Computed values

We ran r²SCAN+rVV10 on Ce3Ni2B2N3 (I4/mmm) and found that its formation energy per atom is -1.26 eV/atom. When C₂MgO₆Pb (R3̄) is calculated with r2SCAN meta-GGA, the formation energy per atom is -1.85 eV/atom. When B₂CErRh₂ (I4/mmm) is calculated with r2SCAN meta-GGA, the formation energy per atom is -0.67 eV/atom. When CuPRa (P6₃/mmc) is calculated with r²SCAN+rVV10, the formation energy per atom is -0.75 eV/atom. When Ba₇Bi₃O₂ (I4/mmm) is calculated with DFT (PBE), the formation energy per atom is -1.47 eV/atom. We ran r2SCAN meta-GGA on ZrIr2 (Pnma) and found that its formation energy per atom is -0.79 eV/atom. We ran r2SCAN meta-GGA on CsLaCu2Sb2 (P-3m1) and found that its formation energy per atom is -0.70 eV/atom. When ZrGa2 (P4/nmm) is calculated with r2SCAN meta-GGA, the formation energy per atom is -0.51 eV/atom. When AlBaPo₅ScSr (Cmc2₁) is calculated with r2SCAN meta-GGA, the formation energy per atom is -1.22 eV/atom. When LaNiSbO6 (P312) is calculated with r²SCAN+rVV10, the formation energy per atom is -2.08 eV/atom. We ran r2SCAN meta-GGA on H₆Mg₂Os (Fm3̄m) and found that its formation energy per atom is -0.40 eV/atom. We ran r2SCAN meta-GGA on KVTeO5 (P21/c) and found that its formation energy per atom is -1.99 eV/atom.